First-principles data

Task: estimate the harmonic transition-state theory on r2SCAN+rVV10//rev-vdW-DF2 result for ethylcyclopentadienyl dissociation to cyclo[C(CH2CH2)CHCHCHCH] + H (all species adsorbed on Ru(10-11)) (remark: the same calculation in rev-vdW-DF2 missed its lab check on barriers).
Answer: log10 of the forward rate constant in s⁻¹ (200 °C) 9.0, log10 of the forward rate constant in s⁻¹ (300 °C) 9.6, log10 of the forward rate constant in s⁻¹ (400 °C) 10.1 and log10 of the backward rate constant in s⁻¹ (300 °C, per site at unit coverages) 5.7